Calculated properties

[PBE] Ag (Fm-3m), neutral N interstitial, 27-atom cell, from the pure elements: energy of formation = 3.42 eV
[MACE-MPA-0 (machine-learned potential)] NbZrO₄ (P4̄m2), neutral Nbᵢ center, (001) biaxial strain ε = -2.4%, 24-atom cell, relative to the pure elements: energy of formation = 5.81 eV
[PW91] TiWAlC (P3̄m1), neutral V_W center, pure-element reservoirs, 32-atom supercell (remark: doubtful: it includes the strain energy of another functional's geometry): energy of formation = 0.54 eV
[PBEsol] Cs₂AgInBr₃Cl₃ (Fmm2), neutral Inᵢ center, pure-element reservoirs, 30-atom supercell: energy of formation = 1.22 eV
[PET-OMat-S (machine-learned potential)] AgCd₂CCl (Pm), neutral V_Cl center, pure-element reservoirs, 30-atom supercell: energy of formation = 1.66 eV
[LDA] In₂SbAs (P4̄m2), neutral Asᵢ center, pure-element reservoirs, 32-atom supercell (remark: doubtful: it includes the strain energy of another functional's geometry): energy of formation = 1.53 eV
[PBEsol] WMoN₂ (Cm), neutral V_Mo center (site 2 of 2), pure-element reservoirs, 24-atom supercell: energy of formation = -0.70 eV
[PBE+D4] Zn₄Se₂STe (Pm), neutral Te_Se center (site 1 of 2), pure-element reservoirs, 32-atom supercell (remark: doubtful: it includes the strain energy of another functional's geometry): energy of formation = 0.68 eV
[PBEsol] Ga3AlO6 (R3), neutral O vacancy (site 1 of 2), 40-atom cell, from the pure elements: energy of formation = 5.25 eV
[MACE-MPA-0 (machine-learned potential)] Ta3Ni2Si (Fd-3m), neutral Si vacancy, 24-atom cell, from the pure elements: energy of formation = 3.61 eV
[PBEsol] tetragonal SiS₂, neutral S_Si center, 24-atom supercell, Si-rich conditions (remark: doubtful): energy of formation = 4.73 eV
[PBE] GaAlAs2 (P3m1), neutral Ga vacancy (site 1 of 3), 36-atom cell, from the pure elements (remark: doubtful): energy of formation = 3.28 eV
[PET-OMat-S (machine-learned potential)] Y₃Sc₂InN₆ (P2/m), neutral V_Sc center, pure-element reservoirs, 24-atom supercell: energy of formation = 8.55 eV
[PBEsol] InGaAl₂N₄ (P4̄2m), neutral In_Al center, pure-element reservoirs, 32-atom supercell: energy of formation = 3.14 eV
[r2SCAN+rVV10] Mg₂Hg (Pnma), neutral Hgᵢ center, 24-atom supercell, Mg-rich conditions (remark: doubtful: it includes the strain energy of another functional's geometry): energy of formation = 2.26 eV
[PBEsol] FeAsCl (Pmn21), neutral As vacancy, 24-atom cell, from the pure elements: energy of formation = 2.65 eV